PtPd4 in I4/m | r²SCAN | density of electronic states g(E) within roughly 0.2 eV on either side of the Fermi level 1.943 states/eV per atom
NiCuAl2 in Fm-3m | r²SCAN | density of electronic states g(E) within roughly 0.2 eV on either side of the Fermi level 0.215 states/eV per atom | mean carrier speed at the Fermi energy 10.88 10⁵ m/s
HfTiN in P3m1, (11$\bar{2}$0) surface plane, 9.3 Å thick | r²SCAN | density of electronic states g(E) within roughly 0.2 eV on either side of the Fermi level 0.703 states/eV per atom
Y2RhZn6 in P-3m1 | HSE12s | density of electronic states g(E) within roughly 0.2 eV on either side of the Fermi level 0.525 states/eV per atom
CrIrNi, (010) film, about 8 Å thick (on the ordered crystal's own axes), with W for the outermost Cr | HSE | density of electronic states g(E) within roughly 0.2 eV on either side of the Fermi level 0.481 states/eV per atom
ZrAu$_2$ in I4/mmm, (100) surface plane, 3.5 Å thick | GGA-PBEsol | density of electronic states g(E) within roughly 0.2 eV on either side of the Fermi level 0.821 states/eV per atom
Ta$_3$Ru$_4$Al in R$\bar{3}$m, (11$\bar{2}$0) surface plane, 10.9 Å thick | r2SCAN+rVV10 | density of electronic states g(E) within roughly 0.2 eV on either side of the Fermi level 0.471 states/eV per atom
Sr$_2$Pt$_2$Pd$_2$P$_3$ in I$\bar{4}$m2 | LDA | density of electronic states g(E) within roughly 0.2 eV on either side of the Fermi level 0.412 states/eV per atom